Simulation summary

| Crystal | Space group | Case | measured | Theory | Remark | Result |
|---|---|---|---|---|---|---|
| Co3Fe4 | R3 | - | - | MEAM (force field) | - | lowest optical-branch frequency at the BZ center (negative for an imaginary mode) 142.5 cm-1 |
| Ta2SnCGe2 | I-4m2 | - | - | AM05 | - | computed Eg 0.00 eV |
| wurtzite magnesium oxide | - | - | MgO (Fm-3m): formation enthalpy -601.6 kJ/mol | r2SCAN | - | formation energy -2.92 eV atom⁻¹ |
| Ni2PtTiSi4 | Pm | - | - | PBEsol | - | formation energy -0.55 eV atom⁻¹ |
| GaInP2 | P3m1 | (0001)-plane biaxial strain: -1.6% | - | GFN1-xTB (tight binding) | - | lowest optical-branch frequency at the BZ center (negative for an imaginary mode) 52.26 cm-1 |
| Pb4TeSe3 | Pm-3m | -3.6% uniaxial strain parallel to [111] | - | r2SCAN | - | atomic volume 30.6 Å³/atom |
| orthorhombic barium fluoride | Pnma | - | BaF2 (Fm-3m): formation enthalpy -286.9 kcal/mol (single crystal, 298 K) | SevenNet-0 (machine-learned potential) | - | formation energy -3.83 eV atom⁻¹ |
| ZnMgO2 | Pmn21 | (001)-plane biaxial strain: -1% | - | SevenNet-l3i5 (machine-learned potential) | - | atomic volume 12.8 Å³/atom |
| cesium thallium trichloride (CsTlCl3) | Fm-3m | +2% [110] uniaxial strain, lateral dimensions fixed | - | LDA | - | hole effective mass mh* harmonically averaged over directions 0.569 m_e; strain-induced change in total energy 1.417 meV per atom; tension-positive uniaxial stress 0.690 GPa |
| lithium tantalate (LiTaO3) | R-3c | -0.75% uniaxial strain parallel to [1-100] | - | SevenNet-l3i5 (machine-learned potential) | - | strain-induced change in total energy 0.418 meV per atom; tension-positive uniaxial stress -1.624 GPa |
| BiInAu4 | R3 | +1.5% uniaxial strain parallel to [0001] | - | LDA | - | lowest optical-branch frequency at the BZ center (negative for an imaginary mode) -27.48 cm-1 |
| Ta10Ge3Si3 | Fmm2 | - | - | PBE | - | longest Ta–neighbour distance in the first coordination sphere 3.430 Å |
| InGaNSb | R3m | - | - | rev-vdW-DF2 | doubtful | average electron speed at the Fermi level 10.21 10⁵ m/s |
| Mg2SiGeO6 | R3 | +0.5% biaxial strain in the (0001) plane | - | PBEsol | - | computed Eg (direct) 4.920 eV |
| ZrVC2 | P4/mmm | - | - | PBE | - | Debye temperature from elastic constants 773.8 K |
| AlGa3N4 | P-43m | (110)-plane biaxial strain: +3% | - | PET-OMat-S (machine-learned potential) | - | strain-induced change in total energy 24.32 meV per atom; mean in-plane normal stress in the tension-positive convention 10.83 GPa |
| Mn2CdTe3 | P-3m1 | - | - | RPBE | - | magnetic moment 0.00 μ_B/atom |
| Hf2S2SeTe | P3m1 | (0001)-plane biaxial strain: -1.2% | - | PBE+D3(BJ) | - | strain along the (0001) plane normal 0.585 % |
| Au3Na4 | Cmmm | - | - | revPBE | - | density of states N(E) averaged over approximately EF ± 0.2 eV 0.252 states/eV per atom |
| Mo2TaTi | Fm-3m | - | - | PBE | - | formation energy -0.11 eV atom⁻¹ |
| GeSiO4 | Cmmm | -2% uniaxial strain along [100] | - | rigid-ion Morse (force field) | - | atomic volume 8.8 Å³/atom |
| IrCo6 | P-3m1 | - | - | PBE | - | magnetic moment 1.39 μ_B/atom |
| Ge3Si | R-3m | - | - | PBE | - | computed Eg 0.26 eV |
| Si6C5Ge | R3 | - | - | PBEsol | - | computed Eg (direct) 1.591 eV |